DFT-HSE06 run on regular Si-Si bond with added 2 H near the interface of SiO2 on Si(001) (model 2), at a depth of 1.9 Å in the Si from interface 1 (remark: one site in one model; a metastable level; this method missed its lab check) finished: transition level above valence band of Si (+2/+1) = 0.24 eV